Computed values

Crystal, System, Theory, Remark, E_a (from the adsorbed state) [eV]
α-cristobalite SiO2(101) with 4.9 single silanols per nm², "reaction O-Si(SiCl3)Cl2* + Me2NNH2 → O-Si(SiCl3)Cl(NHNMe2)* + HCl (co-reactant's ligand exchange; following O-H* + Si2Cl6 → O-Si(SiCl3)Cl2* + HCl; the grafted Si is bonded to one O of the surface; SiCl3 = trichlorosilyl), 1.63 nm² cell", rev-vdW-DF2//r2SCAN+rVV10, r2SCAN+rVV10 missed its lab check on barriers; a higher saddle may lie on the way; no saddle was found, 0.88